DFT results

compound  symmetry  system  theory  result
K2NaIF2  P21/m  -  DFT-HSE06  calculated minimum direct band gap 4.54 eV
AlTiTaO6  P2  -  DFT-r2SCAN  volume 10 Å³ per atom
Li2BN2  Immm  -  DFT-r2SCAN  calculated minimum direct band gap 0.61 eV
Mg3FeO4(OH)  P-3m1  -  r2SCAN+rVV10  energy of the lowest non-ferromagnetic order relative to the ferromagnetic state -337 meV per magnetic atom
HfCu  P4/nmm  without spin polarization  DFT-PBE  formation enthalpy -0.2 eV atom⁻¹
MnFeCo2P4  Pmc21  -  DFT-r2SCAN  maximum local magnetic moment 1.75 Bohr magnetons; saturation magnetisation μ_0M_s 0.17 T; magnitude of the spin polarisation P at the Fermi energy 48 %; energy of the lowest non-ferromagnetic order relative to the ferromagnetic state 29 meV per magnetic atom
MgMn2As2  P42/nmc  -  r2SCAN+rVV10  volume 21 Å³ per atom
P2Te3  Cm  -  r2SCAN+rVV10  net magnetization 0.0 Bohr magnetons per atom
KFeO2 (potassium monoferrite)  Pbca  -  r2SCAN+U  net magnetization 0.0 Bohr magnetons per atom
Mn3Fe2VO8  R3m  -  r2SCAN+U  volume 11 Å³ per atom
IrPt2Zn5  Pnma  -  r2SCAN+rVV10  formation enthalpy -0.4 eV atom⁻¹
ordered Rb0.6K0.4I  C2/m  -  r2SCAN+rVV10  formation enthalpy -1.7 eV atom⁻¹